VSnSe₄ (P3̄m1) / PBE+D3(BJ) / lattice parameter along the a axis 3.649 Å / cell length c 23.34 Å / mass density 5.991 g/cm³ / mean nearest-neighbour (NN) spacing 2.611 Å / distance from vanadium to the closest atom in its first coordination shell 2.536 Å / d_max from V to its first coordination shell 2.548 Å
ZnCr₂O₂Se₂ (Cm), spin-unpolarized / PBE0 (remark: doubtful: the step to a band edge, which was taken from another method's bands, may not hold here) / calculated lowest direct bandgap 1.183 eV
xanthoconite Ag₃AsS₃, uniaxial strain ∥ [001]: -1% / DFT-LDA / electron band mass 0.46 mₑ
Mn₂Co₄GaSi (R3̄m) / DFT (PBEsol) / lattice parameter along the a axis 3.955 Å / cell length c 19.39 Å / mass density 8.411 g/cm³ / mean nearest-neighbour (NN) spacing 2.384 Å
Al₃P₂As (P3m1) / DFT (PBE) / ε(0) 10.8
Mg₅ZnO₆ (C2/m), (001) biaxial strain, ε = -1.2% / PBE+D3 (remark: doubtful) / directionally averaged hole effective mass (harmonic mean) 1.605 mₑ
Co₃Ni₃Cd₂N₂ (Pmmm), uniaxial [100] strain of +4.5%, laterally clamped / r2SCAN meta-GGA / net spin moment 0.50 μ_B/atom
SnGaSbSe4, sheet / WC (remark: doubtful) / IP 4.99 eV